Calculated properties

- (101) surface of α-cristobalite SiO$_2$ with a single-silanol density of 4.9 nm⁻², O atom (in C12H14O3Y; bonded to O and C; one of 2 alike) of the adsorbed product of the step O-Y(MeCp)2* + O3 → O-Y(MeCp)(MeCpO3)* (earlier: Y(MeCp)3 binds at O-H and loses MeCp as MeCpH), adsorption density 0.61 nm⁻²: r²SCAN+rVV10 (remark: the product may have lower forms) internuclear distance of the oxygen-oxygen bond 1.43 Å, O-C bond distance 1.45 Å, vertical offset Δz from the highest non-H atom of the pre-adsorption surface 1.2 Å
- cubic Y2O3 (Ia-3), Hf on Y's site next to interstitial O, charge +1, C1 symmetry: RPBE at r²SCAN's lattice O–O bond length at the defect 1.493 Å
- bixbyite indium oxide (Ia$\bar{3}$), $\mathrm{W_{In}}$-$\mathrm{O_{i}}$, q = +3, point group C1: r2SCAN meta-GGA O–O bond length at the defect 1.462 Å, total spin magnetic moment 0 μ_B
- alpha-alumina, $\mathrm{Hf_{Al}}$-$\mathrm{O_{i}}$, q = +2, point group C1: RPBE at r²SCAN's lattice O–O bond length at the defect 1.396 Å